With HSE, we obtain for Nᵢ in 3C-carborundum (spin magnetic moments of 0 and 1 μB in charge states +1 and 0, respectively) (remark: the spin is unsure; such energies were too low in their lab check) a classical (Franck-Condon) emission energy for radiative electron capture at charge +1 of 0.61 eV, an E_abs for electron photoemission to the conduction band from q = 0 (vertical) of 1.54 eV, a vertical emission energy for radiative hole capture at charge state 0 of 0.68 eV and an E_abs for hole photoemission to the valence band from q = +1 (vertical) of 1.62 eV.